Simulation summary

r2SCAN meta-GGA predicts that cubic Laves phase Ni2Pu [No. 227] has a formation energy from the elements of -0.30 eV atom⁻¹.
r2SCAN+rVV10 gives Mn2Ba2Sb2O [No. 194] a formation energy from the elements of -1.40 eV atom⁻¹.
r2SCAN+rVV10 predicts that a random alloy of PtSe1.257S0.743 [P-3m1] has a formation energy from the elements of -0.44 eV atom⁻¹.
r2SCAN meta-GGA predicts that BaMn3P3O12 [No. 74] has a formation energy from the elements of -2.53 eV atom⁻¹.
r2SCAN+U gives a random alloy of GdTi0.125Al0.875O3 [Pnma] a formation energy from the elements of -3.64 eV atom⁻¹.
r2SCAN meta-GGA gives a random alloy of InN0.933P0.067 [P63mc] a formation energy from the elements of -0.08 eV atom⁻¹.
r2SCAN meta-GGA gives SnCuYS3 [No. 62] a formation energy from the elements of -1.19 eV atom⁻¹.
r2SCAN+rVV10 gives Te2SO7 [No. 31] a formation energy from the elements of -1.27 eV atom⁻¹.